First-principles data

With RPBE, we obtain for an atom of chlorine replacing aluminum at the coincidence interface joining the (111) face of Al₃Sc to the (0001) face of titanium (0.87 nm² of interface per solute atom, supercell with 1:4 surface cells, rotation angle 0°, in-plane strains in Ti of -1.6% and -1.6%) (remark: the same calculation in r2SCAN missed its lab check; an idealized interface, with no sites tried inside the Ti; the conductor would break within itself first) a Rice-Wang change in work of separation per solute atom, solute on the Ti fracture surface (negative if embrittling) of -2.67 eV.

Calculations on an O atom (bonded to 2 In and 2 Ga at 1.90 to 2.29 Å) in amorphous In-Ga-O with In:Ga = 2:1 (melt-quench model no. 2, without defects) with r2SCAN (remark: such values missed their lab check; a learned potential made the glass) yield an oxygen-17 quadrupolar coupling C_Q of 3.27 MHz and an asymmetry parameter of the nuclear quadrupole interaction of 0.59.

With PBEsol, we obtain for wurtzite GaN with Mg on 8.33% of the cation sites and Si on 8.33% of the cation sites (stress-free, one quasi-random Ga40Mg4Si4N48 cell, uniform polarization reversal through the layered hexagonal structure) (remark: the same calculation in r2SCAN+rVV10 missed its lab check; real films switch at far lower fields) a forward intrinsic coercive field (maximum-slope estimate from the switching path) of 40.4 MV/cm and an intrinsic switching field from the maximum slope of the energy path, backward of 41.1 MV/cm.

Calculations on the reaction CNH2* → CNH* + H* on Al/Ir-terminated IrAl(110) with harmonic transition-state theory on RPBE//rev-vdW-DF2 yield a log10 of the forward rate coefficient in s⁻¹ at 200 °C of 0.4, a log10 of the forward rate coefficient in s⁻¹ at 300 °C of 2.6, a log10 of the forward rate coefficient in s⁻¹ at 400 °C of 4.1 and a log10(k_rev/s⁻¹) at 300 °C, per site at unit coverages of -1.9.

With r2SCAN, we obtain for the interstitial N-N pair in Ir in No. 225 (108-site supercell, pair separation 2.71 Å, 1 common host neighbor, each N coordinated by 4 Ir) (remark: not checked against measurements; the interaction reaches far, so further shells and periodic images may matter) a binding energy of the complex (positive if association is favoured) of -0.169 eV.

With ωB97X-D3(BJ), we obtain for gaseous NbCl5(CO) (name: carbonylpentachloroniobium) a q_Hirshfeld(Nb) of 0.70 e, a least positive Hirshfeld charge at a single Cl center of -0.18 e, a most positive stockholder (Hirshfeld) charge of any Cl atom of -0.10 e and a Hirshfeld fragment charge of CO of 0.11 e.

Calculations on the etch reaction HfF4(s) + CO(g) → HfF4(CO)(g) of HfF₄(s) in C2/c with r2SCAN+rVV10 yield a ΔE_overall per atom removed of 2.36 eV.

Calculations on Bi2Nb3S6 in P63/mcm (r2SCAN structure) with r2SCAN+SOC + Boltzmann transport with a constant relaxation time (remark: the same calculation in r2SCAN missed its lab check on Hall coefficients for a constant mean free path) yield an ordinary Hall coefficient for B ∥ a and ω_cτ ≪ 1 at 295 K (R_H < 0 for electrons) of 12.8 ×10⁻¹⁰ m³/C, a low-field ordinary Hall coefficient R_H at 295 K for B ∥ c of 16.3 ×10⁻¹⁰ m³/C and an ordinary ⟨R_H⟩ (295 K, B → 0, orientation average) of 14.0 ×10⁻¹⁰ m³/C.